Crystal, Symmetry, Case, Method, Result
TiHfSi2, "P21/m, monoclinic", "(0 1 0) surface plane, 3.7 Å thick film", DFT-PBE, electron work function 4.24 eV
Y2Sc3N5, C2/m, "(100) surface, 9.5 Å film", DFT-PBE, E_surf 2.84 J/m^2
MgLi5, "P-62m, hexagonal", "(10-10) surface plane, 13.7 Å thick film", DFT-PBE, calculated band-gap energy 0.00 eV
NbScSi4, "I4/mmm, tetragonal", -, DFT-PBEsol, density of states within about 0.4 eV of the Fermi energy 0.527 states/eV per atom
SiGe3O8, "C2, monoclinic", -, MACE-MPA-0+D3(BJ) (machine-learned potential), ΔH_f -2.10 eV/atom
Pd5Pt3Ge4Si4, Pm, -, DFT-PBEsol, average volume per atom 15.3 Å3/atom
AlGaAu, "I-4m2, tetragonal", biaxially strained by +4.5% in the (001) plane, PBE+SOC, density of states within about 0.4 eV of the Fermi energy 0.301 states/eV per atom
In3AlGa2N6, P31m, -, DFT-r2SCAN, ΔH_f -0.44 eV/atom
YSc2Al3N6, Cm, -, DFT (LDA), directionally averaged hole effective mass (harmonic mean) 0.673 m_0
Pb4SSe2Te, "Pmmm, orthorhombic", "substitutional Br impurity at the S site, site fraction 1/4", DFT-r2SCAN, lattice parameter along the a axis 4.429 Å; lattice constant b 6.282 Å; cell length c 8.794 Å; avg. dopant–NN distance (6 neighbors) 3.230 Å; per-atom volume change ΔV/V_0 1.506 %
La3YO6, P3m1, "F substituting for O (site 3 of 6), 1 in 18", DFT (LDA), lattice parameter along the a axis 3.853 Å; cell length c 11.62 Å; avg. dopant–NN distance (6 neighbors) 2.758 Å; per-atom volume change ΔV/V_0 0.252 %
TiHfSi, "Cmcm, orthorhombic", "(0 0 1) surface plane, 6.4 Å thick film", DFT-PBE, density of states within about 0.2 eV of the Fermi energy 1.304 states/eV per atom
orthorhombic perovskite strontium hafnium oxide, "Pnma, orthorhombic", "(0 0 1) surface plane, 8.6 Å thick film", DFT-PBEsol, IP 5.83 eV
VNb, "Cmmm, orthorhombic", "(1 0 0) surface plane, 8.0 Å thick film", DFT-PBE, electron work function 3.59 eV
dibismuth tritelluride (Bi2Te3), "R-3m, rhombohedral", "two-dimensional (2D) nanosheet, layer number N = 1", DFT (LDA), electron band mass 0.09 m_0
Cd6S4TeSe, "Cm, monoclinic", -, PET-MAD-S 1.6 (machine-learned potential), Debye characteristic temperature from elastic data 257.0 K